First-principles data

| Formula | Space group | Case | Theory | Result |
|---|---|---|---|---|
| Sr2RuSnO6 | I4/m | +1.5% uniaxial strain along [110] | MACE-MPA-0 (machine-learned potential) | energy relative to the unstrained cell 1.509 meV/atom; uniaxial stress, positive in tension 2.398 GPa |
| VTe<sub>2</sub> | - | 2D slab | DFT (PBE) | lattice constant a 3.600 Å; mean distance to the nearest neighbour 2.706 Å; height between the outermost atoms 3.465 Å |
| Au<sub>4</sub>PbGeP<sub>4</sub> | Amm2, no. 38 | +2.25% (010) biaxial strain | PET-OMat-S (machine-learned potential) | volume 21.7 Å³ per atom |
| BaSrF2Cl2 | Imma | +0.5% uniaxial strain along [010] | DFT (PBE) | calculated band gap 5.69 eV |
| ordered Mg<sub>0.4</sub>Zn<sub>0.6</sub>O | R3m, no. 160 | - | PBEsol+D3 | lowest optical phonon at the zone centre (negative if imaginary) 55.82 cm⁻¹ |
| LaYSc2O6 | P-3m1 | -1% biaxial strain in the (0001) plane | RPBE | calculated smallest direct gap 3.308 eV |
| InCuSn | I4/mmm, no. 139 | cell parameters taken from AgCuSn | DFT-LDA | calculated band gap 0.00 eV |
| Bi<sub>2</sub>Te<sub>3</sub> | - | 2D slab | r2SCAN meta-GGA | calculated smallest direct gap 1.494 eV |